Computed values

1. calcium nickel arsenide Ca3Ni4As4 (space group Pmmm, no. 47): r²SCAN average Bader volume of Ca 13.0 Å3, average Bader volume of Ni 15.9 Å3, average Bader volume of As 22.9 Å3
2. LaCu2Sn2 intermetallic (space group P4/nmm, no. 129): r²SCAN D(E_F) 0.36 per eV per atom